Simulation summary

Ti-site Pt (Pt_Ti) in tetragonal SrTiO3 [I4/mcm] (charge +1, spin 1/2, about C1 symmetry, nucleus: O with 1 Pt at 1.93 Å, 1 Ti at 2.07 Å and 2 Sr at 2.65 to 2.68 Å, 1.93 Å from the atom with the most spin) was studied in DD-PBE0 on HSE06 geometries (remark: some of the distortion may be the host's own), where its ¹⁷O isotropic hyperfine coupling constant equals -9.08 MHz, its ¹⁷O anisotropic HFCC A_aniso (A∥ = A_iso + 2A_aniso) equals -23.4 MHz, its ¹⁷O C_Q equals -6.79 MHz and its Voronoi spin population of the atom equals 0.144 electrons.
Si-site Ge complexed with O-site S (Ge_Si–S_O) in low quartz (SiO2) (charge +1, spin 1/2, about C1 symmetry, nucleus: O with 2 Si at 1.58 to 1.63 Å, 3.0 Å from the atom with the most spin) was studied in HSE06, where its ¹⁷O isotropic hyperfine coupling constant equals -2.50 MHz, its ¹⁷O anisotropic HFCC A_aniso (A∥ = A_iso + 2A_aniso) equals -5.63 MHz, its ¹⁷O C_Q equals -5.36 MHz, its EFG asymmetry (V_xx − V_yy)/V_zz equals 0.33, its Voronoi spin population of the atom equals 0.031 electrons and its atomic s spin population ρ_s (PAW sphere) equals 0.001 electrons.
Cu on Zn's site next to Na on Zn's site in wurtzite ZnO [P63mc] (charge -1, spin 1/2, about Cs symmetry, nucleus: O with 3 Zn at 1.96 to 1.98 Å and 1 Cu at 1.99 Å, 1.99 Å from the atom with the most spin) was studied in DD-PBE0 on HSE06 geometries, where its ¹⁷O isotropic hyperfine coupling constant equals -4.27 MHz, its ¹⁷O anisotropic HFCC A_aniso (A∥ = A_iso + 2A_aniso) equals -4.83 MHz, its ¹⁷O C_Q equals -0.66 MHz and its Voronoi spin population of the atom equals 0.024 electrons.
Within r2SCAN on HSE06 geometries, O-site Cl complexed with Zr-site Nb (Cl_O–Nb_Zr) in monoclinic ZrO2 [P2_1/c] (charge -1, spin 1/2, on the O site with 3 Zr at a mean 2.09 Å, about C1 symmetry, nucleus: O with 3 Zr at 2.05 to 2.16 Å, 3.42 Å from the atom with the most spin) (remark: in a test radical the isotropic part was over 25% off the all-electron value) is found to have a ¹⁷O isotropic hyperfine coupling constant of -5.26 MHz and a ¹⁷O anisotropic HFCC A_aniso (A∥ = A_iso + 2A_aniso) of -1.97 MHz.
Within HSE06, Al-site vanadium in sapphire (Al2O3) (charge -1, spin 3/2, about C3 symmetry, nucleus: O with 3 Al at 1.80 to 1.92 Å and 1 V at 2.03 Å, 2.03 Å from the atom with the most spin, mean of 3 alike) is found to have a ¹⁷O isotropic hyperfine coupling constant of 1.90 MHz, a ¹⁷O anisotropic HFCC A_aniso (A∥ = A_iso + 2A_aniso) of 0.84 MHz, a ¹⁷O C_Q of 2.15 MHz, an EFG asymmetry (V_xx − V_yy)/V_zz of 0.75, a Voronoi spin population of the atom of 0.055 electrons and an atomic s spin population ρ_s (PAW sphere) of -0.001 electrons.
La-site Ti (Ti_La) in A-type La2O3 (charge 0, spin 1/2, about Cs symmetry, nucleus: O with 1 Ti at 1.98 Å and 3 La at 2.36 to 2.37 Å, 1.98 Å from the atom with the most spin) was studied in r2SCAN on HSE06 geometries (remark: in a test radical the isotropic part was over 25% off the all-electron value), where its ¹⁷O isotropic hyperfine coupling constant equals -3.35 MHz and its ¹⁷O anisotropic HFCC A_aniso (A∥ = A_iso + 2A_aniso) equals -6.30 MHz.
Within HSE06, Bi on Hf's site in monoclinic HfO2 [P21/c] (charge 0, spin 1/2, about C1 symmetry, nucleus: O with 3 Hf at 2.11 to 2.24 Å and 1 Bi at 2.33 Å, 2.33 Å from the atom with the most spin) (remark: this charge is never the stable one) is found to have a ¹⁷O isotropic hyperfine coupling constant of -30.8 MHz, a ¹⁷O anisotropic HFCC A_aniso (A∥ = A_iso + 2A_aniso) of -10.7 MHz, a ¹⁷O C_Q of -1.96 MHz, an EFG asymmetry (V_xx − V_yy)/V_zz of 0.20, a Voronoi spin population of the atom of 0.067 electrons and an atomic s spin population ρ_s (PAW sphere) of 0.004 electrons.
Ga-site Hf complexed with Ga-site Li (Hf_Ga–Li_Ga) in beta-Ga2O3 (charge +1, spin 1, on the Ga site with 4 O at a mean 1.84 Å and the Ga site with 6 O at a mean 2.00 Å, about C1 symmetry, nucleus: O with 3 Ga at 1.86 to 2.00 Å, 4.95 Å from the atom with the most spin) was studied in PBEsol on HSE06 geometries, where its ¹⁷O isotropic hyperfine coupling constant equals -11.4 MHz, its ¹⁷O anisotropic HFCC A_aniso (A∥ = A_iso + 2A_aniso) equals -14.7 MHz, its ¹⁷O C_Q equals 2.74 MHz and its Voronoi spin population of the atom equals 0.181 electrons.
Hf-site Rh (Rh_Hf) in HfZrO4 (hafnium zirconium oxide) [Pc] (polar orthorhombic phase, Hf and Zr in alternate (001) planes, charge 0, spin 1/2, about C1 symmetry, nucleus: O with 1 Rh at 1.94 Å and 2 Zr at 2.06 to 2.21 Å, 1.94 Å from the atom with the most spin) was studied in r2SCAN on HSE06 geometries (remark: in a test radical the isotropic part was over 25% off the all-electron value), where its ¹⁷O isotropic hyperfine coupling constant equals -17.8 MHz and its ¹⁷O anisotropic HFCC A_aniso (A∥ = A_iso + 2A_aniso) equals -14.2 MHz.
Within DD-PBE0 on HSE06 geometries, Y-site Ca complexed with Y-site Ca (Ca_Y–Ca_Y) in bixbyite Y2O3 (charge -1, spin 1/2, on the Y site with 6 O at a mean 2.28 Å and the Y site with 6 O at a mean 2.28 Å, about C1 symmetry, nucleus: O with 2 Y at 2.29 to 2.32 Å and 2 Ca at 2.49 to 2.63 Å, with the most spin) (remark: this charge is never the stable one) is found to have a ¹⁷O isotropic hyperfine coupling constant of -38.8 MHz, a ¹⁷O anisotropic HFCC A_aniso (A∥ = A_iso + 2A_aniso) of -124 MHz, a ¹⁷O C_Q of -15.7 MHz and a Voronoi spin population of the atom of 0.859 electrons.
Sc on Mg's site next to a vacancy of Mg in MgO [Fm-3m] (charge 0, spin 1/2, about Cs symmetry, nucleus: O with 5 Mg at 2.14 to 2.22 Å, with the most spin) was studied in HSE06 (remark: HSE06, which gave the structure, may spread the hole too far), where its ¹⁷O isotropic hyperfine coupling constant equals -46.9 MHz, its ¹⁷O anisotropic HFCC A_aniso (A∥ = A_iso + 2A_aniso) equals -115 MHz, its ¹⁷O C_Q equals -14.5 MHz, its EFG asymmetry (V_xx − V_yy)/V_zz equals 0.00, its Voronoi spin population of the atom equals 0.778 electrons and its atomic s spin population ρ_s (PAW sphere) equals 0.012 electrons.
Within HSE06, Sb on Ge's site next to a vacancy of Ge in rutile GeO2 [P42/mnm] (charge -2, spin 1/2, about C1 symmetry, nucleus: O with 2 Ge at 1.77 to 1.78 Å, 2.94 Å from the atom with the most spin) is found to have a ¹⁷O isotropic hyperfine coupling constant of -6.61 MHz, a ¹⁷O anisotropic HFCC A_aniso (A∥ = A_iso + 2A_aniso) of -2.98 MHz, a Voronoi spin population of the atom of 0.016 electrons, an atomic s spin population ρ_s (PAW sphere) of 0.001 electrons and a p-projected spin magnetization within the atom's PAW sphere of 0.014 electrons.
Hf-site Sn (Sn_Hf) in HfSiO4 [I4_1/amd] (charge +1, spin 1/2, about C1 symmetry, nucleus: O with 1 Si at 1.60 Å and 2 Hf at 2.11 to 2.26 Å, 2.63 Å from the atom with the most spin) was studied in r2SCAN on HSE06 geometries (remark: in a test radical the isotropic part was over 25% off the all-electron value), where its ¹⁷O isotropic hyperfine coupling constant equals -3.16 MHz and its ¹⁷O anisotropic HFCC A_aniso (A∥ = A_iso + 2A_aniso) equals -6.55 MHz.